Task: estimate the r2SCAN+rVV10 result for diamond(100)-2×1 with two H per dimer (one per atom) and an adsorbed HF coverage of 4.0 nm⁻² (1.01 nm^2 surface supercell) (remark: a rebuilt layer, which a real surface needn't reach).
Answer: mean Bader charge per added hydrogen atom bonded to 1 C 0.01 e and mean bonded H-C interatomic distance, added H attached to 1 C 1.073 Å

Q: What does r2SCAN+rVV10 give for F/Si(111), coverage 10.4 F nm⁻², adsorbed on the clean 2×2 adatom/rest-atom reconstruction (1.53 nm^2 surface supercell) (remark: a rebuilt layer, which a real surface needn't reach)?
A: The mean Bader charge per added fluorine atom bonded to 1 Si is -0.86 e and the mean bonded F-Si interatomic distance, added F attached to 1 Si is 1.593 Å.

Q: What does r2SCAN+rVV10 give for Ge(111), with one Cl on each top Ge atom, after adsorbing 3.2 Cl per nm² (1.25 nm² cell) (remark: a rebuilt layer, which a real surface needn't reach)?
A: The mean Bader charge per added chlorine atom bonded to 1 Ge is -0.54 e and the mean bonded Cl-Ge interatomic distance, added Cl attached to 1 Ge is 2.169 Å.

Task: estimate the r2SCAN+rVV10 result for initially clean Ru(10-10) after adsorption of 8.7 H atoms per nm² (0.92 nm^2 surface supercell) (remark: its electronic state is in doubt; r2SCAN+rVV10's magnetism here may be an artefact).
Answer: mean Bader charge per added hydrogen atom bonded to 2 Ru -0.25 e and mean bonded H-Ru interatomic distance, added H attached to 2 Ru 1.803 Å

Q: What does r2SCAN+rVV10 give for initially bare hexagonal La2O3(0001) after adsorption of 1.7 HBr per nm² (1.20 nm^2 surface supercell)?
A: The mean Bader charge per added bromine atom bonded to 3 La is -0.75 e and the mean bonded Br-La interatomic distance, added Br attached to 3 La is 3.199 Å.

Q: What does r2SCAN+rVV10 give for TiO2-terminated tetragonal SrTiO3 (001), bare before modification, with 2.5 O/nm² substituted by 2 Cl each (1.21 nm^2 surface supercell)?
A: The mean Bader charge per added chlorine atom bonded to 2 Ti is -0.69 e and the mean bonded Cl-Ti interatomic distance, added Cl attached to 2 Ti is 2.500 Å.

Task: estimate the r2SCAN+rVV10 result for initially bare amorphous Al2O3, after adsorbing 2.7 HBr per nm² (1.11 nm² cell) (remark: a rebuilt layer, which a real surface needn't reach; one patch of a glass that a learned potential made).
Answer: mean Bader charge per added hydrogen atom bonded to 1 O 0.63 e and mean bonded H-O interatomic distance, added H attached to 1 O 0.987 Å

Task: estimate the r2SCAN+rVV10 result for initially clean Ag(100) after adsorption of 0.8 O atoms per nm² (1.33 nm^2 surface supercell).
Answer: mean Bader charge per added oxygen atom bonded to 4 Ag -1.01 e and mean bonded O-Ag interatomic distance, added O attached to 4 Ag 2.223 Å

Task: estimate the r2SCAN+rVV10 result for AlN(0001) after 4.0 HCl per nm² adsorb on a surface having three Al–NH2 and one Al–NH3 per four top-layer Al atoms (1.00 nm^2 surface supercell) (remark: the polar slab has an unscreened field).
Answer: mean Bader charge per added hydrogen atom bonded to 1 N 0.44 e and mean bonded H-N interatomic distance, added H attached to 1 N 1.033 Å

Q: What does r2SCAN+rVV10 give for O-adsorbed ZrN(100) (θ = 14.3 O/nm², initially adsorbate-free surface) (0.84 nm^2 surface supercell) (remark: a rebuilt layer, which a real surface needn't reach; the slab may be too thin)?
A: The mean Bader charge per added oxygen atom bonded to 3 Zr is -1.34 e and the mean bonded O-Zr interatomic distance, added O attached to 3 Zr is 2.127 Å.

Q: What does r2SCAN+rVV10 give for β-phase Si3N4(0001) with 6.0 nm⁻² OH and 6.0 nm⁻² NH, with 2.0 nm⁻² OH exchanged for Br (1.50 nm^2 surface supercell) (remark: the starting surface has a lower form)?
A: The mean Bader charge per added bromine atom bonded to 1 Si is -0.73 e and the mean bonded Br-Si interatomic distance, added Br attached to 1 Si is 2.249 Å.

Task: estimate the r2SCAN+rVV10 result for a rearranged form of α-cristobalite SiO2(101) with NH2, after adsorbing 2.5 HF per nm² (1.63 nm² cell) (remark: the surface is metastable, as it has a lower form).
Answer: mean Bader charge per added fluorine atom bonded to 1 Si -0.87 e and mean bonded F-Si interatomic distance, added F attached to 1 Si 1.582 Å

Q: What does r2SCAN+rVV10 give for 4H-SiC(11-20), clean before adsorbing 22.4 H nm⁻² (1.07 nm^2 surface supercell) (remark: a rebuilt layer, which a real surface needn't reach)?
A: The mean Bader charge per added hydrogen atom bonded to 1 C is 0.02 e and the mean bonded H-C interatomic distance, added H attached to 1 C is 1.091 Å.

Task: estimate the r2SCAN+rVV10 result for initially clean Ir(100) after adsorption of 13.6 Br atoms per nm² (1.18 nm^2 surface supercell) (remark: a rebuilt layer, which a real surface needn't reach).
Answer: mean Bader charge per added bromine atom bonded to 2 Ir -0.20 e and mean bonded Br-Ir interatomic distance, added Br attached to 2 Ir 2.516 Å

Q: What does r2SCAN+rVV10 give for HCl-covered Cu2O(111) (2.4 HCl/nm², initially bare) (1.24 nm^2 surface supercell) (remark: a rebuilt layer, which a real surface needn't reach)?
A: The mean Bader charge per added hydrogen atom bonded to 1 O is 0.62 e and the mean bonded H-O interatomic distance, added H attached to 1 O is 0.967 Å.

Task: estimate the r2SCAN+rVV10 result for the initially bare anatase TiO2(001) surface at an adsorbed HBr coverage of 10.9 nm⁻² (1.28 nm^2 surface supercell) (remark: a lower structure may exist; a rebuilt layer, which a real surface needn't reach; the starting surface has a lower form).
Answer: mean Bader charge per added bromine atom bonded to 1 Ti -0.55 e and mean bonded Br-Ti interatomic distance, added Br attached to 1 Ti 2.434 Å